Simulation summary

Compound	System	Functional	Remark	Result
InAs (F-43m) with Hg on 3.12% of the In sites (5.6×10²⁰ cm⁻³)	periodic array of neutral dopants, at the undoped r2SCAN+rVV10 lattice, no spin-orbit coupling	HSE06 on r2SCAN geometries	this method missed its lab check	blue shift of the absorption edge 0.299 eV; m*_opt (holes) 0.446 m0; bare plasma energy 1.31 eV
R3m phase of InGaZnO₄ with niobium impurities occupying 6.25% of the indium lattice sites (7.7×10²⁰ per cm³)	Ga and Zn in different layers, q = 0 dopant with periodic images, r2SCAN lattice of the undoped host, site point group 3m, no SOC	TASK on r2SCAN geometries	the same calculation in HSE06 missed its lab check; another form is close in energy, and other methods may prefer it; dopant states pin the Fermi level, so the carrier count is an estimate	BM shift (undoped host, RBA, same electron density n) 0.830 eV; optical effective mass of the undoped host in the rigid-band approximation at the same electron concentration 0.385 m0; unscreened plasma energy of the undoped host in the rigid-band approximation at the same electron concentration 1.50 eV